Simulation summary

IrAl5 (space group I4/mcm) by DFT (r2SCAN) -> mean Ir Bader volume 41.2 Å^3, mean Al Bader volume 11.7 Å^3
SrMnSi (space group P4/nmm) by DFT (r2SCAN) -> net spin moment 0.00 μB per atom
La2Au4GaAl3 (space group P-4m2) by DFT (r2SCAN) -> L* value 79, CIE a* -3, CIE 1976 b* coordinate 5, chroma C* 6
KAgCu2Cl4 (space group I222) by r²SCAN+rVV10 -> Cl NQCC (absolute value) 15.4 MHz, highest NQR transition frequency for Cl 8.67 MHz
K$_{3}$TlF$_{4}$ (space group I4/mmm) by DFT (r2SCAN) -> shortest K–F bond length 2.62 angstrom, shortest Tl–F bond length 2.69 angstrom
Nb$_{3}$WSe$_{8}$ (space group Cm) by r²SCAN+rVV10 -> logarithmic volume derivative of the magnetic moment 1.83, inverse volume compressibility 36.8 GPa
HgPdF5 (space group C2/c) by hybrid DFT (HSE06) -> calculated energy band gap 2.15 eV
Rb$_{3}$TcO$_{3}$ (space group Cmcm) by DFT (r2SCAN) -> average electron effective mass 47.00 m₀